Calculated properties

Q: What does TASK give for the (11-20) surface of Cd2HgSSe2 [#156] (6.4 Å thick film)?
A: The electron affinity is 3.6 eV.

Task: estimate the rev-vdW-DF2 result for a nanosheet of NbO2I [#62] (thickness of 2 layers).
Answer: electron affinity 5.0 eV

Task: estimate the HSE06 result for the (110) surface of K2LaO6At [Fm-3m] (6.1 Å film).
Answer: electron affinity 3.8 eV

Task: estimate the HSE06 result for the (10-10) surface of LiTl2TiCl6 [P-3m1] (11.9 Å film).
Answer: electron affinity 3.2 eV

Task: estimate the r²SCAN result for the (010) surface of In2Ga3P2Sb3 [#8] (4.2 Å thick film).
Answer: electron affinity 3.6 eV

Task: estimate the r²SCAN result for the (110) surface of mercuric selenide [#31] (7.8 Å thick film).
Answer: electron affinity 4.5 eV

Q: What does N12 give for the (10-10) surface of MgAgCl3 [#162] (11.4 Å thick film)?
A: The electron affinity is 3.9 eV.

Q: What does PBEsol give for the (001) surface of α-spodumene (LiAlSi2O6) (9.8 Å thick film)?
A: The electron affinity is 3.2 eV.

Q: What does PBEsol give for the (100) surface of In4AlAs5 [I-4] (14.2 Å film)?
A: The electron affinity is 4.0 eV.

Q: What does HISS give for the (010) surface of CuCdAlS3 [#8] (5.7 Å thick film)?
A: The electron affinity is 3.7 eV.

Task: estimate the HSE06+D3(BJ) result for the (010) surface of LaCO [#12] (7.9 Å thick film).
Answer: electron affinity 1.2 eV

Q: What does BEEF-vdW give for the (010) surface of LiAuS2 [#12] (12.4 Å thick film)?
A: The electron affinity is 4.8 eV.

Task: estimate the rVV10 result for a sheet of Bi2S2Se [R-3m] (1 layer).
Answer: electron affinity 5.5 eV

Q: What does TM give for the (110) surface of Cs3IrH6 [#225] (9.5 Å thick film)?
A: The electron affinity is 1.7 eV.

Task: estimate the optB86b-vdW result for a sheet of BiTe2 [C2/m] (2 layers).
Answer: electron affinity 4.1 eV

Task: estimate the r²SCAN result for the (001) surface of Sc2InN3 [#63] (9.1 Å thick film).
Answer: electron affinity 2.3 eV

Q: What does HISS give for the (010) surface of Sr2AlGeP [P21/m] (4.2 Å film)?
A: The electron affinity is 1.8 eV.

Task: estimate the r2SCAN+D3(BJ) result for the (11-20) surface of bismuth indate [#161] (8.8 Å thick film).
Answer: electron affinity 3.6 eV

Task: estimate the HSE06 result for the (010) surface of NbCuTe2 [P21/m] (7.5 Å film).
Answer: electron affinity 4.1 eV

Q: What does HSE12s give for the (100) surface of Al2BP3 [#44] (7.2 Å thick film)?
A: The electron affinity is 4.5 eV.

Task: estimate the PBEsol result for the (100) surface of Pb2FeTaO6 [I4/m] (5.6 Å film) (remark: not the ground state).
Answer: electron affinity 3.3 eV

Q: What does PBEsol give for the (100) surface of Cd4ZnTe5 [I-4] (15.2 Å film)?
A: The electron affinity is 4.3 eV.

Task: estimate the PBEsol+D3(BJ) result for the (11-20) surface of BaSrSeTe [#160] (4.6 Å thick film).
Answer: electron affinity 2.1 eV

Q: What does LDA give for the (001) surface of CsAuTe2Se [#15] (11.4 Å thick film)?
A: The electron affinity is 3.9 eV.

Task: estimate the PBEsol result for the (100) surface of AgIBr2 [#12] (7.4 Å thick film).
Answer: electron affinity 4.9 eV

Q: What does HSE12 give for the (100) surface of AgCd2GaS4 [#121] (14.4 Å thick film)?
A: The electron affinity is 4.8 eV.

Task: estimate the PBEsol result for the (11-20) surface of HfAuN [R-3m] (10.5 Å film).
Answer: electron affinity 3.9 eV

Q: What does PBEsol give for the (010) surface of Pb3SnSe2Te2 [#8] (11.0 Å thick film)?
A: The electron affinity is 4.1 eV.

Q: What does HSEsol give for a film with its surfaces parallel to the (311) planes of lithia (~14 Å thick)?
A: The electron affinity is 1.1 eV.

Q: What does PBEsol+D3 give for a sheet of B7N4P3 [Cm] (1 layer)?
A: The electron affinity is 3.1 eV.

Task: estimate the r²SCAN result for the (001) surface of CaBiO2Cl [#11] (14.9 Å thick film).
Answer: electron affinity 0.8 eV

Task: estimate the r²SCAN result for the (010) surface of Li5NBr2 [#71] (12.0 Å thick film).
Answer: electron affinity 1.6 eV